Task: estimate the DFT-r2SCAN result for NiZnSi in F-43m.
Answer: density 6.15 g/cm³, energy above competing phases 130 meV/atom, cohesive energy 3.81 eV/atom and states at Fermi level 0.40 per eV per atom

Q: What does r2SCAN+U give for Li3NiFeSc3O8 in C222?
A: The density is 4.19 g/cm³ and the energy above competing phases is 30 meV/atom.

Q: What does DFT-r2SCAN give for SmPd5Si in P4/mmm?
A: The density is 10.16 g/cm³, the energy above competing phases is 12 meV/atom and the states at Fermi level is 0.13 per eV per atom.

Q: What does DFT-r2SCAN give for CuPt-ordered In0.5Ga0.5P in R3m?
A: The density is 4.45 g/cm³, the energy above competing phases is 42 meV/atom and the cohesive energy is 3.41 eV/atom.

Task: estimate the DFT-r2SCAN result for yttrium monosilicide in Pnma.
Answer: density 4.47 g/cm³, energy above competing phases -78 meV/atom, cohesive energy 5.30 eV/atom and states at Fermi level 0.45 per eV per atom
Measurements on YSi (Bf, Cmcm) find a density of 4.5 g/cm³.

Q: What does DFT-PBEsol give for hafnium(IV) nitride in Imma?
A: The density is 10.75 g/cm³ and the energy above competing phases is 40 meV/atom.
Experimentally, Hf3N4 (cubic (c-Hf3N4), I-43d) has a density of 13.06 g/cm³.

Task: estimate the DFT-r2SCAN result for CaAlSiO4F in C2/c.
Answer: density 3.44 g/cm³, energy above competing phases -2 meV/atom and cohesive energy 6.25 eV/atom

Task: estimate the r2SCAN+rVV10 result for In3Se4S in R-3m.
Answer: density 5.85 g/cm³, energy above competing phases 122 meV/atom, cohesive energy 3.26 eV/atom and states at Fermi level 0.49 per eV per atom